* adsorbate-free W (110) facet, surface W atom (bonded to 10 W, and to O of the adsorbate; 0.1 Å above the adsorbate-free surface's top heavy atom) beside intact adsorbed EtOH, areal coverage of 0.88 per square nanometer: r2SCAN ΔSCF on r2SCAN+rVV10 geometries (remark: its lab check passed, but had no case like this) BE(W 4f7/2) relative to the Fermi edge with single-line experimental calibration 31.44 eV, ΔE_B(W 4f7/2) relative to the substrate line 0.05 eV, W 4f7/2 XPS shift due to initial-state effects, measured from the substrate's own peak 0.22 eV, final-state contribution to the W 4f7/2 core-level shift relative to the substrate peak -0.17 eV